[r2SCAN] WN (space group Pm-3m), Ge migration by the interstitial mechanism: net atomic charge of Ge from Bader analysis, lowest-energy state = 2.21 e, Ge magnetic moment in the lowest-energy configuration = 0 μB, relaxation volume in the lowest-energy state = 11.0 Å3, shortest Ge-N distance in the lowest-energy state = 1.95 angstrom
[r2SCAN] Mo2C (space group Pbcn, no. 60), Ge substitutional on Mo (GeMo): Bader charge on Ge = 0.45 e, Ge site moment, m(Ge) = 0 μB, defect relaxation volume = 0.0 Å3, shortest germanium-carbon distance = 2.19 angstrom, shortest germanium-molybdenum distance = 2.67 angstrom
[r2SCAN on r2SCAN+rVV10 geometries] Si0.5Ge0.5(100)-(2×1) with the dangling bond of every dimer atom saturated by one H, surface Ge atom (bonded to H and 2 Ge, and to Zn of the adsorbate; 0.1 Å above the adsorbate-free surface's top heavy atom) beside reacted ZnMe2 (split into CH3Zn (on Ge) and CH3 (on Si)), coverage 0.82 × 10¹⁴ cm⁻² (remark: one random arrangement of the alloy; other products may be lower): ground-state q_Bader(Ge) = 0.16 e, q_Bader(Ge) with the core hole (hole charge included) = -0.08 e
[r2SCAN] Ta5N6 (space group P63/mcm, no. 193), Ge substitutional on Ta (GeTa), lowest-energy inequivalent site: Bader charge on Ge = 1.84 e, Ge site moment, m(Ge) = 0 μB, defect relaxation volume = -0.2 Å3, shortest germanium-nitrogen distance = 2.07 angstrom
[r2SCAN] diamond-cubic Ge (space group Fd-3m), S on Ge's site next to S on Ge's site, at the measured lattice, charge +2, atom: Ge with 1 S at 2.39 Å and 3 Ge at 2.43 to 2.47 Å, 2.4 Å from the defect: Ge Bader charge q (ground state) = 0.27 e, Δq_Bader(Ge) relative to the pristine bulk = 0.27 e
[r2SCAN] IrAl (space group Pm-3m, no. 221), Ge diffusing by the vacancy mechanism, substitutional on the Ir site, paired with V_Ir: net Bader charge of the Ge atom in the transition state = -0.97 e, Ge magnetic moment at the saddle point = 0 μB, saddle-point relaxation volume = 6.8 Å3, d_min(Ge-Al) at the TS = 2.35 angstrom, d_min(Ge-Ir) at the TS = 2.64 angstrom
[r2SCAN] added Ge atom in a-La2O3, net charge +2, mean of the cells (remark: a learned potential made the glass; a saddle is unconfirmed): atoms-in-molecules charge of Ge at the migration TS = 1.23 e, total magnetic moment at the transition state of migration = 0.0 μB, distance from Ge to its nearest atom at the transition state of migration = 1.81 angstrom, E_strain of the glass (transition state of migration) = 6.23 eV
[r2SCAN on r2SCAN+rVV10 geometries] ZrO2(-111) (monoclinic, clean surface), Ge atom (in Cl3Ge; bonded to 3 Cl, and to O of the surface) of reacted GeCl4 (split into Cl3Ge (on O and Zr) and Cl (on Zr)), coverage 0.75 × 10¹⁴ cm⁻² (remark: other products may be lower): ground-state q_Bader(Ge) = 2.07 e, q_Bader(Ge) with the core hole (hole charge included) = 2.14 e, screening electrons gained by the adsorbate with the core hole (Bader count, which overstates charge transfer) = 0.31
[r2SCAN on r2SCAN+rVV10 geometries] bare Al(111), Ge atom (in GeH3; bonded to 3 H, and to Al of the surface) of the adsorbed product of the step GeH4 → GeH3* + H*, coverage 0.91 per nm² (remark: the product may have lower forms): ground-state q_Bader(Ge) = 0.44 e, q_Bader(Ge) with the core hole (hole charge included) = 0.53 e, screening electrons gained by the adsorbate with the core hole (Bader count, which overstates charge transfer) = 0.54
[r2SCAN] added Ge atom in a-Ta50Si20N30, initial guess: largest voids, structure relaxed, mean across sites (remark: a learned potential made the glass): net Bader charge on Ge at the saddle point of the lowest-barrier jump = -0.73 e, atoms-in-molecules (AIM) volume of Ge at the saddle of the easiest diffusion jump = 19.0 Å3, on-site magnetic moment of germanium at the saddle point of the lowest-activation-energy hop = 0 μB, minimum Ge–neighbour separation at the saddle point of the most facile hop = 2.40 angstrom
[r2SCAN] MoP (space group P-6m2), Ge migration by the interstitial mechanism: net atomic charge of Ge from Bader analysis, lowest-energy state = -0.24 e, Ge magnetic moment in the lowest-energy configuration = 0 μB, relaxation volume in the lowest-energy state = 20.7 Å3, shortest Ge-P distance in the lowest-energy state = 2.47 angstrom, shortest Ge-Mo distance in the lowest-energy state = 2.49 angstrom
[r2SCAN] added Ge atom in a-Zr2Al2O7, total cell charge +2, mean over cells of the lowest-energy site (remark: a learned potential made the glass): Bader charge of Ge = 1.33 e, M_tot = 0.0 μB